Relaxed structures from a DFT study of the gas-phase ligand exchange ScCl3 + SiF4 → ScCl2F + SiClF3

They can include metastable forms and fragments. Learned potentials proposed many of the starting structures.

The reactants' complex (3 Cl, 4 F, 1 Sc and 1 Si atoms, singlet), relaxed in ωB97X-D3(BJ):
9
pbc="F F F"
Sc 0.274 1.767 0.505
Cl 0.76 1.938 2.719
Cl -1.906 1.371 -0.089
Cl 1.614 2.819 -1.001
F 0.793 -2.808 -0.526
Si -0.193 -1.603 -0.443
F 0.701 -0.364 0.089
F -0.734 -1.24 -1.855
F -1.31 -1.88 0.602
